Simulation summary

Within rev-vdW-DF2, an ordered monolayer of the thiol C6HF5S (R-SH → RS* + H*, R = pentafluorophenyl, H* on a surface anion) on clean GaN(10-10) surface (remark: not checked against measurements; a small difference, which magnifies errors) is found to have a grafting energy per additional molecule between grafting densities of 2.43 and 3.04 nm⁻² (negative = favourable) of -3.1 eV and a grafting energy per additional molecule between grafting densities of 3.04 and 4.06 nm⁻² (negative = favourable) of -2.2 eV.
Within BEEF-vdW on rev-vdW-DF2 geometries, an ordered monolayer of the thiol C4H10S (R-SH → RS* + ½ H2, R = butyl) on clean β-Mo2N (001) surface (remark: not checked against measurements; r2SCAN+rVV10's magnetism here may be an artefact; the uncoated surface has a lower, rebuilt form; a small difference, which magnifies errors) is found to have a grafting energy per additional molecule between grafting densities of 3.69 and 5.54 nm⁻² (negative = favourable) of -1.6 eV.
Within r2SCAN+rVV10 on rev-vdW-DF2 geometries, an ordered monolayer of the phosphonic acid C4H11O3P (R-PO(OH)2 → RPO3H* + ½ H2, R = butyl) on bare Ti(0001) (remark: not checked against measurements; r2SCAN+rVV10's magnetism here may be an artefact; a small difference, which magnifies errors; at one density or more, without spin, though the layer may be magnetic) is found to have a grafting energy per additional molecule between grafting densities of 3.85 and 4.49 nm⁻² (negative = favourable) of -4.7 eV.
An ordered monolayer of the silanetriol C12H28O3Si (O-H* + R-Si(OH)3 → O-Si(OH)2R* + H2O, R = dodecyl) on hydroxylated monoclinic ZrO2(-111), with 4.5 bridging OH per nm² was studied in rev-vdW-DF2 (remark: not checked against measurements; the silanes aren't cross-linked; a small difference, which magnifies errors; at one density or more, includes a rearrangement of the surface; at one density or more, protons moved, so the layer isn't quite the equation's product), where its grafting energy per additional molecule between grafting densities of 2.25 and 4.51 nm⁻² (negative = favourable) equals -1.5 eV.
Within rev-vdW-DF2, an ordered monolayer of the alcohol C12H26O (R-OH → RO* + H*, R = dodecyl, H* on a surface anion) on clean β-Ga2O3 (010) surface (remark: not checked against measurements; the uncoated surface has a lower, rebuilt form; a small difference, which magnifies errors; at one density or more, includes a rearrangement of the surface) is found to have a grafting energy per additional molecule between grafting densities of 1.46 and 2.91 nm⁻² (negative = favourable) of -2.4 eV.
An ordered monolayer of the thiol C11H22S (R-SH → RS* + H*, R = undec-10-enyl, H* on a surface anion) on bare (001)-oriented monoclinic HfO2 surface was studied in r2SCAN+rVV10 on rev-vdW-DF2 geometries (remark: not checked against measurements; the surface may rebuild to a lower form; a small difference, which magnifies errors; at one density or more, includes a rearrangement of the surface), where its grafting energy per additional molecule between grafting densities of 2.53 and 3.79 nm⁻² (negative = favourable) equals -2.6 eV.
Within BEEF-vdW on rev-vdW-DF2 geometries, an ordered monolayer of the thiol C6HF5S (R-SH → RS* + ½ H2, R = pentafluorophenyl) on clean copper (100) surface (remark: not checked against measurements; without the metal adatoms that real thiolates bind; a small difference, which magnifies errors) is found to have a grafting energy per additional molecule between grafting densities of 2.63 and 3.16 nm⁻² (negative = favourable) of -1.9 eV and a grafting energy per additional molecule between grafting densities of 3.16 and 3.94 nm⁻² (negative = favourable) of -1.9 eV.
Within BEEF-vdW on rev-vdW-DF2 geometries, an ordered monolayer of the amine C6H7N (R-NH2 → RNH2*, R = phenyl) on clean tungsten (110) surface (remark: not checked against measurements; a small difference, which magnifies errors; at one density or more, a ring has leant over, and binds through its carbons) is found to have a grafting energy per additional molecule between grafting densities of 3.54 and 4.04 nm⁻² (negative = favourable) of -0.7 eV.
Within r2SCAN+rVV10 on rev-vdW-DF2 geometries, an ordered monolayer of the alcohol C18H38O (R-OH → RO* + H*, R = octadecyl, H* on a surface anion) on uncoated rutile-phase SnO2(110) (remark: not checked against measurements; sensitive to the slab's thickness; a small difference, which magnifies errors) is found to have a grafting energy per additional molecule between grafting densities of 2.33 and 3.11 nm⁻² (negative = favourable) of -2.9 eV.
An ordered monolayer of the alkyne C14H26 (R-C≡CH → RCC* + ½ H2, R = dodecyl) on clean silver (111) surface was studied in optB88-vdW on rev-vdW-DF2 geometries (remark: not checked against measurements; a small difference, which magnifies errors), where its grafting energy per additional molecule between grafting densities of 3.97 and 4.63 nm⁻² (negative = favourable) equals -1.8 eV and its grafting energy per additional molecule between grafting densities of 4.63 and 5.56 nm⁻² (negative = favourable) equals -1.3 eV.